According to r²SCAN+rVV10, CuMgMnPtSe4 (space group P-3m1) has a largest local moment of 4.37 Bohr magnetons, a magnetisation μ_0M of 0.00 T, an unsigned degree of spin polarisation at E_F of 28 % and a magnetic energy difference ΔE = E_other − E_FM (lowest-energy other order) of -82 meV per magnetic atom.
According to r²SCAN, tungsten iron germanide (W4Fe2Ge) (space group Cmmm) has a largest local moment of 2.26 Bohr magnetons, a magnetisation μ_0M of 0.00 T, an unsigned degree of spin polarisation at E_F of 0.00 % and a magnetic energy difference ΔE = E_other − E_FM (lowest-energy other order) of -23 meV per magnetic atom.